Simulation summary

Task: estimate the PBEsol on HSE06 geometries result for chromium at the hafnium position in monoclinic hafnium oxide (charge +2, spin 1, about C1 symmetry, nucleus: Hf with 7 O at 2.03 to 2.24 Å, 3.08 Å from the atom with the most spin) (remark: a lower, rearranged state exists; not a gapped ground state in this method).
Answer: spin density integrated over the atom's Voronoi cell 0.008 electrons

Q: What does r²SCAN on HSE06 geometries give for scandium in an interstitial position in diamond cubic silicon (space group Fd-3m) (charge +1, spin 1, about C3v symmetry, nucleus: Si with 4 Si at 2.32 to 2.49 Å and 1 Sc at 2.51 Å, 2.51 Å from the atom with the most spin, mean of 3 alike) (remark: the ground state is unsure)?
A: The spin density integrated over the atom's Voronoi cell is 0.039 electrons.

Q: What does r²SCAN on HSE06 geometries give for boron at the carbon position neighboring fluorine in an interstitial position in 4H-silicon carbide (space group P6_3mc) (4H polytype, charge +1, spin 1/2, on the quasi-cubic site of C, about Cs symmetry, nucleus: F with 1 B at 1.43 Å and 1 Si at 1.68 Å, part of the defect, 1.43 Å from the atom with the most spin)?
A: The spin density integrated over the atom's Voronoi cell is 0.048 electrons.

Task: estimate the PBEsol on HSE06 geometries result for a nitrogen self-interstitial in beta-silicon nitride (charge -2, spin 1/2, about C1 symmetry, nucleus: Si with 4 N at 1.70 to 1.76 Å, 2.89 Å from the atom with the most spin) (remark: this charge is never the stable one).
Answer: spin density integrated over the atom's Voronoi cell 0.004 electrons